{"formula": "bare Mo(110) surface relative to amorphous SiO2 with 4.1 OH nm⁻²", "case": "initial uptake of HfCl4 after the inhibitor aniline (100 Pa; a full layer wherever it stays), precursor at 10 Pa", "xc": "transition-state theory on optB88-vdW//r²SCAN+rVV10 (no better than guessing on published processes)", "remark": "r2SCAN+rVV10 missed its lab check on sticking probabilities; first steps on ideal surfaces, not a film's selectivity; one patch of a glass that a learned potential made; the limits are for a further step that takes 1 s or no time; the slab has a lower form; this approach missed its lab check on selectivity; uptake on Mo(110) may be too high", "lower limit of log10 of the uptake-rate ratio Mo(110)/SiO2 at 150 °C": -10.9, "lower limit of log10 of the uptake-rate ratio Mo(110)/SiO2 at 250 °C": -12.1, "lower limit of log10 of the uptake-rate ratio Mo(110)/SiO2 at 350 °C": -12.8, "upper bound for the uptake rate on Mo(110) relative to that on SiO2, as log10, at 150 °C": -6.2, "upper bound for the uptake rate on Mo(110) relative to that on SiO2, as log10, at 250 °C": -5.8, "upper bound for the uptake rate on Mo(110) relative to that on SiO2, as log10, at 350 °C": -5.4}